Simulation summary

* Zr3AlC3 (space group No. 194): DFT-PBEsol calculated electronic band gap 0.00 eV
* Cs2TlP7(130) slab (space group No. 8): r2SCAN+rVV10 surface formation energy 0.28 J/m^2
* BeSiP2 (space group Pna21): DFT-r2SCAN mass per unit volume 2.46 g/cm^3, decomposition energy (negative if stable) -150 meV/atom, cohesive energy 4.26 eV atom⁻¹
* PaMnCSb (space group No. 129): DFT-r2SCAN mass per unit volume 8.69 g/cm^3, decomposition energy (negative if stable) -46 meV/atom, cohesive energy 5.39 eV atom⁻¹
* Ba2LaZnTe2 (space group P-3m1), wavelength: 633, thickness: 10: DFT-r2SCAN CIELAB b* -12, CIE 1976 a,b chroma 17, flat-surface solar absorptance 65 %, T_vis (daylight, 10 nm thick film) 79 %, average 400–700 nm optical absorption per particle volume for a small spherical nanoparticle in water 11.9 μm² per μm³, average 700–1350 nm optical absorption per particle volume for a small spherical nanoparticle in water 21.0 μm² per μm³
* Cu3NiPd2O6 (space group Pmmm): DFT-r2SCAN total magnetic moment per atom 0.00 μB/atom
* CsCuZnTiS4 (space group No. 3): HSEsol, of the electrons alone, at long wavelengths double refraction 0.482, refractive index n 2.062
* As2Te2Se (space group No. 4): rev-vdW-DF2 average volume per atom 28.5 Å3/atom
* Tl4Te2SeS (space group No. 26): optB86b-vdW total magnetic moment per atom 0.00 μB/atom
* Fe3RuO6 (space group No. 146): r2SCAN+U calculated minimum direct band gap 0.45 eV
* Mg3CdSb8 (space group No. 1): r2SCAN+rVV10 lattice thermal conductivity along the most conductive direction at 300 K (BTE, r2SCAN) 3.43 W/mK
* Mg2Cu (space group Fddd): DFT-r2SCAN hyperbolic bandwidth 0.00 eV, CIE 1976 a,b chroma 4, perceptual lightness L* 95, a* (CIE 1976 L*a*b*) -1, CIELAB b* 3, minimum principal-axis plasma energy ħω_p,min 5.22 eV
* nickel(II) metavanadate(11-1) slab (space group No. 14): DFT-r2SCAN VBM depth below vacuum 7.30 eV
* Ba2Sn (space group No. 62): r2SCAN+rVV10 average volume per atom 43.2 Å3/atom
* CuAs2 (space group No. 14): DFT-HSE06 average volume per atom 19.7 Å3/atom
* YSc6Se8 (space group No. 186): r2SCAN, for the best-conducting or the mean polarisation (remark: above a zero of ε1 at 1.93 eV that is too damped to count) lowest plasmon energy for the most conductive or the average polarisation 18.04 eV
* Re5Al3 (space group No. 123): DFT-r2SCAN (remark: the magnetic order is undecided) highest magnetic moment on any atom 0.53 μB, net magnetization 0.08 T, absolute spin polarisation at the Fermi level 10 %, energy of the lowest non-ferromagnetic order relative to the ferromagnetic state 0.0 meV per magnetic atom
* titanite-type CaSi2O5 (space group No. 15): DFT-r2SCAN mass per unit volume 3.64 g/cm^3, decomposition energy (negative if stable) 61 meV/atom, cohesive energy 6.32 eV atom⁻¹
* ScWC2(20-23) slab (space group No. 194): DFT-r2SCAN surface formation energy 2.37 J/m^2
* CsK8Br (space group P3m1): DFT-r2SCAN phonon-limited resistivity along the most conductive direction at 300 K 4.86 μΩ-cm, resistivity anisotropy ρ_max/ρ_min 39.19, r2SCAN electron-phonon resistivity at 77 K in the Ziman approximation 1.69 μΩ-cm, r2SCAN relative temperature coefficient of the electron-phonon resistivity, d(ln ρ)/dT, at 300 K 0.338 % per K, r2SCAN Drude scattering time τ at 300 K 65.5 fs, Drude plasma frequency calculated with r2SCAN 3.22 eV
* Ni4SiO7 (space group P63), (10-11) surface: r2SCAN+U (remark: may be polar) surface formation energy 1.29 J/m^2
* Ba2Th3N4 (space group No. 164): DFT-r2SCAN minimum principal-axis plasma energy ħω_p,min 2.51 eV, median-to-maximum ratio of the plasma frequencies along the three principal axes 1, flat-surface solar absorptance 48 %, T_vis (daylight, 10 nm thick film) 77 %, plasmonic quality factor −ε1/ε2 at 633 nm 0.39, spectral reflectance at 633 nm 42 %
* CuCdPt2O6 (space group No. 65), temperature: 300: DFT-HSE06 four-phonon scattering rate normalized to the total rate for heat-carrying phonons at 300 K (BTE at the HSE06 level) 6.7 %, HSE06 BTE mean free path Λ50 at 50% thermal conductivity accumulation at 300 K 122.5 nm
* boron nitride (space group No. 186), temperature: 300, grain: 2: Boltzmann equation in the hybrid HSE06 orientationally averaged κph at T = 300 K from the BTE with HSE06 force constants 77.95 W/mK, mean ratio of phonon linewidth to phonon frequency at 300 K from the Boltzmann equation with HSE06 force constants 0.31 %, ratio of coherences' conductivity κC to total lattice thermal conductivity at 300 K (Boltzmann equation, HSE06) 0.31 %, direction-averaged κL for 2 nm grains at 300 K from the HSE06 phonon BTE 2.52 W/mK; vs lab value: BN (cubic, F-43m): thermal conductivity 740 W/(m K) (296 K)